First-principles data

compound  symmetry  theory  volume [Å³/atom]
LiICl6  R-3  r2SCAN+rVV10  24.3